According to r²SCAN, an extra V atom in amorphous W4N (relaxed from the largest voids, mean over sites) (remark: this method missed its lab check; a learned potential made the glass; some hops end in hardly any well; single hops understate the barrier to diffusion) has a minimum single-hop barrier of 1.72 eV and a solution energy at the transition state of the lowest-barrier hop (bulk V reference) of 1.72 eV. According to PBEsol on r2SCAN geometries, a single interstitial Pd atom in a-Zr41Si11N48 (geometry-optimized from the largest cavities, site average) (remark: the same calculation in r2SCAN missed its lab check; a learned potential made the glass; some hops end in hardly any well; some hops don't start from their lowest state; single hops understate the barrier to diffusion) has a minimum single-hop barrier of 1.14 eV and a solution energy at the transition state of the lowest-barrier hop (bulk Pd reference) of 0.89 eV. According to r²SCAN, a single interstitial Hf atom in a-NbN (geometry-optimized from the largest cavities, site average) (remark: this method missed its lab check; a learned potential made the glass; other atoms move most in some hops; some hops don't start from their lowest state; single hops understate the barrier to diffusion) has a minimum single-hop barrier of 2.23 eV and a solution energy at the transition state of the lowest-barrier hop (bulk Hf reference) of 0.60 eV. At the r²SCAN level, a single interstitial Zr atom in a-Ru70Ta30 (geometry-optimized from the largest cavities, site average) (remark: this method missed its lab check; a learned potential made the glass; single hops understate the barrier to diffusion) shows a minimum single-hop barrier of 2.02 eV. At the RPBE on r2SCAN geometries level, an extra In atom in amorphous MoN (relaxed from the largest voids, mean over sites) (remark: the same calculation in r2SCAN missed its lab check; a learned potential made the glass; some hops end in hardly any well; other atoms move most in some hops; single hops understate the barrier to diffusion) shows a minimum single-hop barrier of 1.67 eV and a solution energy at the transition state of the lowest-barrier hop (bulk In reference) of 3.35 eV. According to RPBE on r2SCAN geometries, a single interstitial P atom in a-Ru50Ta50 (geometry-optimized from the largest cavities, site average) (remark: the same calculation in r2SCAN missed its lab check; a learned potential made the glass; single hops understate the barrier to diffusion) has a minimum single-hop barrier of 1.04 eV. At the RPBE on r2SCAN geometries level, a single interstitial Na atom in a-TiB2 (geometry-optimized from the largest cavities, site average) (remark: the same calculation in r2SCAN missed its lab check; a learned potential made the glass; the glass settled further at some sites; single hops understate the barrier to diffusion) shows a minimum single-hop barrier of 3.78 eV. At the PBEsol on r2SCAN geometries level, a single interstitial Hf atom in a-Cu50Ta50 (geometry-optimized from the largest cavities, site average) (remark: the same calculation in r2SCAN missed its lab check; a learned potential made the glass; some hops end in hardly any well; single hops understate the barrier to diffusion) shows a minimum single-hop barrier of 1.44 eV. According to r²SCAN, a single interstitial Sb atom in a-Ta39Al14N47 (geometry-optimized from the largest cavities, site average) (remark: this method missed its lab check; a learned potential made the glass; other atoms move most in some hops; single hops understate the barrier to diffusion) has a minimum single-hop barrier of 2.42 eV and a solution energy at the transition state of the lowest-barrier hop (bulk Sb reference) of 4.99 eV. At the RPBE on r2SCAN geometries level, a single interstitial Sb atom in a-TiSi (geometry-optimized from the largest cavities, site average) (remark: the same calculation in r2SCAN missed its lab check; a learned potential made the glass; single hops understate the barrier to diffusion) shows a minimum single-hop barrier of 1.55 eV and a solution energy at the transition state of the lowest-barrier hop (bulk Sb reference) of 2.68 eV. According to r²SCAN, an extra Au atom in amorphous Ru70Ta30 (relaxed from the largest voids, mean over sites) (remark: this method missed its lab check; a learned potential made the glass; single hops understate the barrier to diffusion) has a minimum single-hop barrier of 1.96 eV. According to r²SCAN, a single interstitial Au atom in a-Ru80P20 (geometry-optimized from the largest cavities, site average) (remark: this method missed its lab check; a learned potential made the glass; other atoms move most in some hops; single hops understate the barrier to diffusion) has a minimum single-hop barrier of 1.61 eV. According to RPBE on r2SCAN geometries, a single interstitial La atom in a-TiB2 (geometry-optimized from the largest cavities, site average) (remark: the same calculation in r2SCAN missed its lab check; a learned potential made the glass; other atoms move most in some hops; single hops understate the barrier to diffusion) has a minimum single-hop barrier of 3.14 eV and a solution energy at the transition state of the lowest-barrier hop (bulk La reference) of 4.13 eV. According to RPBE on r2SCAN geometries, a single interstitial Mg atom in a-Pd80Si20 (geometry-optimized from the largest cavities, site average) (remark: the same calculation in r2SCAN missed its lab check; a learned potential made the glass; other atoms move most in some hops; single hops understate the barrier to diffusion) has a minimum single-hop barrier of 0.81 eV. According to r²SCAN, a single interstitial Li atom in a-Ta75Si25 (geometry-optimized from the largest cavities, site average) (remark: this method missed its lab check; a learned potential made the glass; single hops understate the barrier to diffusion) has a minimum single-hop barrier of 0.85 eV and a solution energy at the transition state of the lowest-barrier hop (bulk Li reference) of 2.27 eV. According to r²SCAN, a single interstitial Sn atom in a-Ti35Al15N50 (geometry-optimized from the largest cavities, site average) (remark: this method missed its lab check; a learned potential made the glass; other atoms move most in some hops; single hops understate the barrier to diffusion) has a minimum single-hop barrier of 2.09 eV and a solution energy at the transition state of the lowest-barrier hop (bulk Sn reference) of 3.94 eV. According to r²SCAN, an extra La atom in amorphous Ta2N (relaxed from the largest voids, mean over sites) (remark: this method missed its lab check; a learned potential made the glass; other atoms move most in some hops; single hops understate the barrier to diffusion) has a minimum single-hop barrier of 2.06 eV.